Simulation summary

trigonal zirconium monochloride in P-3m1, trigonal by linear response in PBEsol → electron-phonon coupling λ 0.98